DFT results

Compound, Case, Functional, Remark, Co 2p3/2 binding energy shift relative to the substrate peak [eV], Initial-state component of the Co 2p3/2 binding energy shift with respect to the substrate line [eV], ΔBE_final(Co 2p3/2) vs. substrate peak [eV]
pristine Co(0001), "surface Co atom (bonded to 9 Co, and to Cl of the adsorbate; 0.1 Å above the adsorbate-free surface's top heavy atom; one of 3 alike) beside the adsorbed product of the step MoO2Cl2 → MoO2Cl* + Cl*, surface concentration Γ = 1.19 nm⁻²", r2SCAN ΔSCF on r2SCAN+rVV10 geometries, "its lab check passed, but had no case like this; the product may have lower forms; about the mean of a spin-split line", -0.15, -0.18, 0.03